Calculated properties

ωB97M-V/C-PCM//B3LYP-D4 gives the aqueous cleavage of the Si-O bond of Si(OH)3-OAs(OH)2 (a cluster model of arsenic-doped oxide) by water (associative route in pure H₂O, 3 explicit waters in addition to the reactants) (remark: this method missed its lab check) a Gibbs energy barrier at 25 °C (largest rise from the reactants or any minimum reached first) of 85.9 kJ/mol and a log10 of the Eyring rate per bond in s⁻¹ (25 °C, in pure water) of -2.3.

LC-ωPBE-D3(BJ)/SMD//B3LYP-D4 gives Ge–Ge bond scission in Ge(SiH3)2(OH)-GeH3 (SiGe cluster model) by aqueous F⁻ (direct mechanism with no adduct intermediate, 3 additional explicit waters, etchant concentration 1 mol/L) (remark: this method missed its lab check; ωB97M-V's barriers for Ge and SiGe are far above those from measured etch rates) a Gibbs energy barrier at 25 °C (largest rise from the reactants or any minimum reached first) of 145.5 kJ/mol and a log10 of the Eyring rate per bond in s⁻¹ (25 °C, 1 mol/L of etchant) of -12.7.

ωB97M-V/C-PCM//B3LYP-D4 gives the aqueous cleavage of the Si-N bond of Si(NHSiH3)3-NH2 (a cluster model of silicon nitride) by water (helped by NH4⁺) (microsolvated by 3 extra waters, 1 mol/L etchant, associative route) (remark: this method missed its lab check; the vibrations don't confirm a saddle; ωB97M-V's Si-N barriers are far below those from measured etch rates) a Gibbs energy barrier at 25 °C (largest rise from the reactants or any minimum reached first) of 63.3 kJ/mol and a log10 of the Eyring rate per bond in s⁻¹ (25 °C, 1 mol/L of etchant) of 1.7.

PBE0-D3(BJ)/SMD//B3LYP-D4 gives the aqueous cleavage of the Si-O bond of Si(OSi(OH)3)2(OH)-OSi(OH)3 (a cluster model of SiO2) by OH⁻ (3 additional explicit water molecules, 1 M etchant, associative pathway, not the lowest path found) (remark: this method missed its lab check) a Gibbs energy barrier at 25 °C (largest rise from the reactants or any minimum reached first) of 76.9 kJ/mol.

ωB97M-V/C-PCM//B3LYP-D4 gives the aqueous oxidation of the Si-H bond of Si(SiH3)(PH2)(OH)-H (a cluster model of silicon with phosphorus) by H2O2 (3 extra explicit H2O, [etchant] = 1 M, multistep oxidation pathway) (remark: this method missed its lab check) a Gibbs energy barrier at 25 °C (largest rise from the reactants or any minimum reached first) of 125.6 kJ/mol and a log10 of the Eyring rate per bond in s⁻¹ (25 °C, 1 mol/L of etchant) of -9.2.

ωB97M-V/C-PCM//B3LYP-D4 gives F⁻-induced Ge–Si bond scission in the SiGe model cluster GeF3-SiH3 in water (3 additional explicit water molecules, 1 M etchant, associative pathway, not the lowest path found) (remark: this method missed its lab check; rough, as a constrained structure stands in for a saddle; ωB97M-V's barriers for Ge and SiGe are far above those from measured etch rates) a Gibbs energy barrier at 25 °C (largest rise from the reactants or any minimum reached first) of 165.6 kJ/mol.

r2SCAN-D4/SMD//B3LYP-D4 gives Si–O bond scission by the OH⁻ ion in water for the SiH3–OSiH3 cluster model of hydrogen silsesquioxane (HSQ) (microsolvated by 3 extra waters, 1 mol/L etchant, associative route) (remark: this method missed its lab check; rough, as its top isn't a saddle) a Gibbs energy barrier at 25 °C (largest rise from the reactants or any minimum reached first) of 35.9 kJ/mol and a log10 of the Eyring rate per bond in s⁻¹ (25 °C, 1 mol/L of etchant) of 6.5.

r2SCAN-D4/SMD//B3LYP-D4 gives ethylenediamine-mediated aqueous Si–N bond hydrolysis in the Si(NH2)3-NH2 cluster model of SiN_x (microsolvated by 3 extra waters, 1 mol/L etchant, associative route) (remark: this method missed its lab check; ωB97M-V's Si-N barriers are far below those from measured etch rates) a Gibbs energy barrier at 25 °C (largest rise from the reactants or any minimum reached first) of 45.7 kJ/mol and a log10 of the Eyring rate per bond in s⁻¹ (25 °C, 1 mol/L of etchant) of 4.8.